Simulation summary

| crystal | space group | system | theory | result | measured |
|---|---|---|---|---|---|
| Cr3Si | Pm-3n | -1% biaxial strain in the (110) plane | DFT (r2SCAN) | density 6.925 g/cm³; mean distance to the nearest neighbour 2.289 Å; shortest distance from Cr to its first shell of neighbours 2.214 Å; longest distance from Cr to its first shell of neighbours 2.748 Å; strain normal to the (110) plane 0.679 % | unstrained Cr3Si (A15, Pm-3n): density = 6.52 g/cm³ (pycnometric) |
| monoclinic FeNi₂Pt | C2/m | - | DFT-PBE | density 12.16 g/cm³; mean distance to the nearest neighbour 2.558 Å; lattice constant a 8.556 Å; lattice constant b 2.653 Å; lattice constant c 4.516 Å; β of the conventional cell 101.1 ° | - |
| cubic Fe₂Ni | Fm-3m | - | DFT-PBEsol | density 7.208 g/cm³; mean distance to the nearest neighbour 2.336 Å; lattice constant a 5.395 Å; mean distance from the Fe site to its 4 nearest neighbours 2.336 Å | - |
| hexagonal close-packed lanthanum | - | - | DFT-PBEsol | density 6.644 g/cm³; mean distance to the nearest neighbour 3.659 Å; lattice constant a 3.664 Å; lattice constant c 5.972 Å; mean distance from the La site to its 12 nearest neighbours 3.662 Å | La (dhcp, P63/mmc): density = 6.146 g/cm³ (297 K) |
| cubic InTe (indium monotelluride) | Fm-3m | -3% uniaxial strain along [001] | DFT-PBE | density 6.570 g/cm³; mean distance to the nearest neighbour 3.049 Å; shortest distance from In to its first shell of neighbours 3.049 Å; longest distance from In to its first shell of neighbours 3.170 Å; mean transverse strain 0.836 % | unstrained InTe (tetragonal, I4/mcm): density = 6.29 g/cm³ |
| tetragonal CdS₂Zn | P-4m2 | - | DFT-PBEsol | density 4.591 g/cm³; mean distance to the nearest neighbour 2.382 Å; lattice constant a 3.933 Å; lattice constant c 5.657 Å; shortest distance from Cd to another atom 2.510 Å | - |
| monoclinic O₅Pb₂Te | C2/m | - | DFT (r2SCAN) | density 7.347 g/cm³; mean distance to the nearest neighbour 2.012 Å; lattice constant a 14.12 Å; lattice constant b 5.845 Å; lattice constant c 7.377 Å; β of the conventional cell 112.6 ° | O5Pb2Te (ottoite, C2/c): density = 8.806 g/cm³ (calculated from X-ray cell) |
| tetragonal N₃W₂Zr | I4/mmm | - | DFT-PBEsol | density 13.17 g/cm³; mean distance to the nearest neighbour 2.131 Å; lattice constant a 3.102 Å; lattice constant c 13.13 Å; mean distance from the W site to its 6 nearest neighbours 2.177 Å | - |